{"formula": "1 ML H(fcc)/Ru(0001)", "case": "C atom (in C4H10AlO; bonded to H, O and 2 C) of reacted AlMe2(OiPr) (split into C4H10AlO (on Ru) and CH4 (with H from the slab, with no bond to the surface)), surface coverage 0.99 nm⁻²", "xc": "r²SCAN ΔSCF on r²SCAN+rVV10 geometries", "remark": "its lab check passed, but had no case like this; other products may be lower", "core-level C 1s binding energy (from the Fermi level, calibrated to one measured line) [eV]": 285.95}
{"formula": "amorphous SiO2 surface at a coverage of 4.1 OH per nm²", "case": "C atom (in C2H6Si; bonded to 3 H and Si; one of 2 alike) of the adsorbed product of the step O-H* + O-SiMe2(NMe2)* → (O)2SiMe2* + HNMe2 (earlier: SiMe2(NMe2)2 binds at O-H and loses NMe2 as HNMe2), surface coverage 0.69 nm⁻²", "xc": "r²SCAN ΔSCF on r²SCAN+rVV10 geometries", "remark": "its lab check passed, but had no case like this; one small patch, and a learned potential made the glass; the surface is metastable, as it has a lower form; the product may have lower forms", "core-level C 1s binding energy (from the vacuum level of the adsorbate-free surface, calibrated to one measured line) [eV]": 290.11}
{"formula": "hydroxylated monoclinic HfO2(-111), with 2.3 terminal OH and 2.3 bridging OH per nm²", "case": "C atom (bonded to 2 H, O and C) of intact adsorbed EtOH, coverage 0.76 per nm²", "xc": "PBEsol ΔSCF on r²SCAN+rVV10 geometries", "remark": "its lab check passed, but had no case like this", "core-level C 1s binding energy (from the vacuum level of the adsorbate-free surface, calibrated to one measured line) [eV]": 291.45}
{"formula": "O(2×1)/Mo(110) with threefold-hollow adsorption at θ_O = 0.5", "case": "C atom (bonded to 3 H and C) of intact adsorbed BuOH, surface coverage 0.89 nm⁻²", "xc": "PBEsol ΔSCF on r²SCAN+rVV10 geometries", "remark": "its lab check passed, but had no case like this; the hole is probably overscreened in this small cell", "core-level C 1s binding energy (from the Fermi level, calibrated to one measured line) [eV]": 285.05}